Calculated properties

| formula | method | remark | ΔE_ads from the free atom (negative = exothermic) [eV] |
|---|---|---|---|
| single Bi adatom on a WSe2 monolayer | HSE06+D3(BJ)//r²SCAN+rVV10 | the same calculation in r2SCAN+rVV10 missed its lab check on metal adatoms | -0.554 |
| isolated W adatom on strained Al(111) (in-plane εxx = εyy = −3%) | r²SCAN+rVV10 | this method missed its lab check on metal adatoms; a lower site may have been missed; the adatom is metastable, as it's lower once it enters or rearranges the surface | -4.013 |
| single H adatom on a WS2 monolayer | r²SCAN+rVV10 | not checked against measurements | -0.458 |
| a single Ge adatom on Ge(100)-(2×1), with one H on each dimer atom | r²SCAN+rVV10 | not checked against measurements | -2.675 |
| single Co adatom on the Cu(100) surface alloy with 25 at.% Ag in the outermost layer | r²SCAN+rVV10 | this method missed its lab check on metal adatoms; the added element's arrangement is assumed | -3.250 |
| single W adatom on monolayer h-BN under 1.5% of biaxial tension | HSE06+D3(BJ)//r²SCAN+rVV10 | the same calculation in r2SCAN+rVV10 missed its lab check on metal adatoms; D3's coefficients switch near this geometry; functionals disagree on its spin | -0.450 |
| a single Na adatom on Si(100)-(2×1), with one OH and one H on each dimer, and every OH on the same side of the row | PBEsol | the same calculation in r2SCAN+rVV10 missed its lab check on metal adatoms | -1.853 |
| single W atom adsorbed on the Au(111) surface at a biaxial tensile strain of 1.5% | r²SCAN+rVV10 | this method missed its lab check on metal adatoms; the adatom is metastable, as it's lower once it enters or rearranges the surface | -3.254 |